surface reaction C2H5_ads → CH3_ads + CH2_ads on tetragonal MoSi2(112), Si termination; harmonic transition-state theory on optB88-vdW//rev-vdW-DF2 (remark: the same calculation in rev-vdW-DF2 missed its lab check on barriers); log₁₀ of the forward rate constant k_f (s⁻¹) at 200 °C: -13.8; log₁₀ of the forward rate constant k_f (s⁻¹) at 300 °C: -9.1; log₁₀ of the forward rate constant k_f (s⁻¹) at 400 °C: -5.9; log10 of the reverse reaction rate per site in s⁻¹ at unit coverages and 300 °C: -9.6